Q: What does hybrid DFT (HSE06) give for Pb on Mg's site in Mg3CdTe4 (space group P-43m) (an ordered alloy)?
A: The shortest Pb–Te separation, defect charge +2 is 2.86 Å and the distance of the Pb atom from the lattice site, charge +2 is 0.01 Å.